Calculated properties

Formula, Functional, Remark, Hole barrier from the lower sheet into the upper [eV]
SiH/PdSe2 vdW heterojunction, r²SCAN+rVV10 with HSE06 band edges, this method failed a lab check: barrier for holes, -0.408